| compound | space group | case | functional | remark | result |
|---|---|---|---|---|---|
| Nb8Au | I4/mmm | - | PET-MAD-S 1.6 (machine-learned potential) | - | G_Hill 37.50 GPa; Hill-averaged Young's modulus 103.3 GPa; stiffness matrix element C11 196.1 GPa; stiffness matrix element C12 112.8 GPa; stiffness matrix element C13 117.5 GPa; stiffness matrix element C33 182.7 GPa |
| tetragonal ordered Sn0.5Ge3.5C(100) surface | I-4m2 | 7.4 Å thick film | HSE06 | doubtful: it includes the strain energy of another functional's geometry | surface energy 0.8 J/m² |
| ZrTi2SnSe8 | P2/m | sheet, 1 layer | r2SCAN+D3(BJ) | - | ionization potential (IP) 5.8 eV |
| monoclinic CuLi5O4 | C2/m | - | PBEsol | - | mean atomic volume 9 Å³ per atom |
| half-Heusler PdMgSb(110) surface | - | 6.6 Å thick film | HISS | - | vacuum work function 4.4 eV |
| tetragonal Al3NiRu2 | P4/mmm | - | HSE06 | - | density of electronic states g(E) within roughly 0.2 eV on either side of the Fermi level 0.324 states/eV per atom |
| W2V2S7Se | P3m1 | As substituting for S (site 6 of 7), 1 in 21 | rVV10 | - | lattice parameter a 3.233 Å; cell length c 24.73 Å; average of the 3 shortest interatomic distances from the doping site 2.496 Å; per-atom volume change ΔV/V0 0.266 % |
| Sn3TeSe8 | - | two-dimensional (2D) nanosheet | rVV10 | - | ionization potential (IP) 5.7 eV |
| orthorhombic GaAgSTe | I2_12_12_1 | Se-for-Te substitution (SeTe), substituted fraction x = 1/8 | r²SCAN | - | substitution energy E_sub -0.5 eV |
| tetragonal Ni3Mn(100) surface | I4/mmm | 5.2 Å thick film | PBEsol | not the ground state | density of electronic states g(E) within roughly 0.2 eV on either side of the Fermi level 1.357 states/eV per atom; degree of spin polarisation around EF -32.62 %; highest spin magnetic moment among all atomic sites 3.563 μB |
| HfAgZn | - | (10-10) film, about 13 Å thick (on the ordered crystal's own axes), with Cd for the outermost Ag | optB88-vdW | - | vacuum work function 4.5 eV |
| LuSeO3F | P21/m | (010) surface, 13.8 Å film | r²SCAN | doubtful: the cells may differ in a second way, such as a distortion that only some of them made, so their differences needn't come from the stated change | surface energy 0.5 J/m² |
| TiWCo4 | P-6m2 | Sc substituting for Ti, 1 in 6 | PBEsol | - | substitution energy E_sub 0.2 eV |
| hexagonal PtSrAs | P-6m2 | - | PBEsol | - | mean atomic volume 23 Å³ per atom |
| hexagonal NbScN2 | P6_3/mmc | - | HISS | - | theoretical direct band gap 0.671 eV |
| AuAgCa2As2 | - | (11-20)-oriented slab, thickness: approx. 9 Å | PBEsol | - | lattice parameter a 7.621 Å; b-axis length 7.768 Å; ⟨dNN⟩ 2.644 Å; height difference Δz between the highest and lowest atoms 7.024 Å |